Simulation summary

Crystal & Case & Functional & Remark & Equilibrium charge state for E_F = E_VBM of a-InGaZn4O7 [e] & q at E_F = E_CBM of amorphous InGaZn4O7 [e] \\
\hline
near-interface Zn_Hf in an a-HfO2/a-InGaZn4O7 stack & d = 2.5 Å from interface 1 into a-HfO2, local coordination 7 × O & TASK & one site in one model; shallow levels aren't counted & 2 & -2 \\